First-principles data

r2SCAN predicts that a (111)-oriented surface of Pd<sub>10</sub>Mg<sub>5</sub>Si<sub>16</sub> (#216) (3 Pd termination above 3 Si and, on the other side, MgSi<sub>6</sub> termination above Mg) has a mean surface energy of 1.10 J/m² and a mean tensile surface stress averaged over directions of 1.1 N/m.
r2SCAN predicts that a (001)-oriented surface of double perovskite RhZnLa<sub>2</sub>O<sub>6</sub> (La<sub>2</sub>O<sub>2</sub> termination above 2 O and, on the other side, 2 O termination above ZnRh) has a mean surface energy of 1.41 J/m² and a mean tensile surface stress averaged over directions of 1.4 N/m.
r2SCAN+rVV10 gives a (100)-oriented surface of spinel Sc<sub>2</sub>CdSe<sub>4</sub> (a half-occupied layer of Cd termination above 2 Se) a mean surface energy of 0.66 J/m², a filled surface states above valence top of 0.20 eV and a mean tensile surface stress averaged over directions of 0.1 N/m.
r2SCAN+rVV10 gives a (010)-oriented surface of C<sub>45</sub>H<sub>27</sub>EuO<sub>6</sub> (#1) (H (out of HC) termination above H, a half-occupied layer of C, a half-occupied layer of C, H, HC and C and, on the other side, H termination above H, H, a half-occupied layer of C, a half-occupied layer of C, H, C, C, C (out of HC) and C) a mean surface energy of 0.087 J/m² and a mean tensile surface stress averaged over directions of 0.0 N/m.
r2SCAN predicts that a (001)-oriented surface of ZnNi<sub>4</sub>Ca<sub>2</sub>P<sub>3</sub> (#115) (Ca termination above P and, on the other side, Ni termination above ZnP) has a mean surface energy of 1.51 J/m² and a mean tensile surface stress averaged over directions of 0.7 N/m.
r2SCAN+rVV10 predicts that the (30-1) surface of HgCdTe2 (Cm) (ending in HgCdTe2 over HgCdTe2) has a mean surface energy of 0.31 J/m² and a mean tensile surface stress averaged over directions of 0.3 N/m.
r2SCAN gives a (10-11)-oriented surface of FeMn<sub>3</sub>Si<sub>4</sub> (#146) (MnSi termination above MnSi and Fe and, on the other side, Mn termination above Si) a mean surface energy of 1.83 J/m² and a mean tensile surface stress averaged over directions of 1.6 N/m.
r2SCAN+rVV10 predicts that the (001) surface of Cd2TeSe (P-4m2) (ending in half a plane of Cd over Se and, on the other side, ending in half a plane of Cd over Te) has a mean surface energy of 0.50 J/m² and a mean tensile surface stress averaged over directions of 0.1 N/m.
r2SCAN gives a (110)-oriented surface of PdAgF<sub>5</sub> (#71) (F termination above F and AgPdF<sub>2</sub> and, on the other side, F termination above AgPdF<sub>2</sub>) a mean surface energy of 0.31 J/m² and a mean tensile surface stress averaged over directions of 0.9 N/m.
r2SCAN predicts that a (001)-oriented surface of NiCo<sub>4</sub>Sc<sub>5</sub> (#123) (Sc termination above Co and, on the other side, Ni termination above Sc) has a mean surface energy of 1.93 J/m² and a mean tensile surface stress averaged over directions of 0.7 N/m.
r2SCAN predicts that the (10-11) surface of Zr5C4N (R-3m) (ending in half a plane of Zr over N and, on the other side, ending in half a plane of Zr over C, Zr, C, Zr, C, Zr and C) has a mean surface energy of 3.31 J/m² and a mean tensile surface stress averaged over directions of -0.7 N/m.
r2SCAN predicts that a (0001)-oriented surface of NiCo<sub>2</sub>V (#166) (3 Co termination above V and, on the other side, VNi<sub>3</sub> termination above 3 Co) has a mean surface energy of 2.37 J/m² and a mean tensile surface stress averaged over directions of 1.2 N/m.
r2SCAN gives a (0001)-oriented surface of shandite-type Sn<sub>2</sub>Rh<sub>3</sub>S<sub>2</sub> (Sn termination above S and, on the other side, S termination above Rh<sub>3</sub>Sn) a mean surface energy of 0.62 J/m² and a mean tensile surface stress averaged over directions of 1.3 N/m.
r2SCAN predicts that a (111)-oriented surface of AlZrAu<sub>2</sub> (#225) (a half-occupied layer of Au termination above Zr and, on the other side, a half-occupied layer of Au termination above Al) has a mean surface energy of 1.31 J/m² and a mean tensile surface stress averaged over directions of 2.6 N/m.
r2SCAN gives a (21-31)-oriented surface of ZrY<sub>6</sub>O<sub>12</sub> (#148) (2 O (out of 3 O) termination above O, 2 O, Y, Y, Y<sub>2</sub>Zr, Y, Y, 2 O, O, 3 O and 3 O and, on the other side, O (out of 3 O) termination above 3 O and O) a mean surface energy of 0.84 J/m², a filled surface states above valence top of 0.37 eV and a mean tensile surface stress averaged over directions of 1.0 N/m.
r2SCAN+rVV10 predicts that a (20-1)-oriented surface of Al<sub>2</sub>Ag<sub>2</sub>TeSe<sub>3</sub> (#5) (Se termination above Al and, on the other side, Ag termination above Se) has a mean surface energy of 0.49 J/m² and a mean tensile surface stress averaged over directions of 0.0 N/m.
r2SCAN gives a (110)-oriented surface of C15 Fe<sub>2</sub>Hf (#227) (Fe termination above HfFe and, on the other side, HfFe termination above Fe) a mean surface energy of 2.71 J/m² and a mean tensile surface stress averaged over directions of 1.5 N/m.
r2SCAN+rVV10 predicts that the (110) surface of Ag2CuAsSe4 (I-4) (ending in half a plane of Se over AgAs and, on the other side, ending in half a plane of Se over Se and AgCu) has a mean surface energy of 0.50 J/m² and a mean tensile surface stress averaged over directions of 0.7 N/m.
r2SCAN+rVV10 predicts that a (011)-oriented surface of C<sub>4</sub>H<sub>14</sub>CdCl<sub>4</sub>N<sub>2</sub> (#14) (Cl termination above Cd<sub>2</sub>Cl<sub>2</sub> and, on the other side, HCl termination above H) has a mean surface energy of 0.32 J/m², a filled surface states above valence top of 0.52 eV and a mean tensile surface stress averaged over directions of 0.0 N/m.
r2SCAN gives the (001) surface of Zr2TiZn3 (P4/mmm) (ending in Zn over Zr and, on the other side, ending in Zr over Zn) a mean surface energy of 2.01 J/m² and a mean tensile surface stress averaged over directions of 2.9 N/m.
r2SCAN predicts that a (110)-oriented surface of Ga<sub>2</sub>Ti<sub>6</sub>C (#225) (4 Ti termination above Ti<sub>2</sub>Ga<sub>2</sub>C and, on the other side, Ti<sub>2</sub>Ga<sub>2</sub>C termination above 4 Ti) has a mean surface energy of 2.30 J/m² and a mean tensile surface stress averaged over directions of 1.9 N/m.
r2SCAN predicts that the (0001) surface of Mo3MnGa2C2 (P3m1) (ending in Mn over C and, on the other side, ending in Ga over Mo, C, Mo, Ga and Mo) has a mean surface energy of 1.86 J/m² and a mean tensile surface stress averaged over directions of 1.2 N/m.
r2SCAN+rVV10 gives a (110)-oriented surface of In<sub>2</sub>Ag<sub>2</sub>Te<sub>3</sub>S (#5) (S termination above In and, on the other side, Ag termination above Te) a mean surface energy of 0.43 J/m² and a mean tensile surface stress averaged over directions of 0.0 N/m.
r2SCAN predicts that a (110)-oriented surface of GaZn<sub>2</sub>RuBa (#123) (BaRuGa termination above 2 Zn and, on the other side, 2 Zn termination above BaRuGa) has a mean surface energy of 1.07 J/m² and a mean tensile surface stress averaged over directions of 0.6 N/m.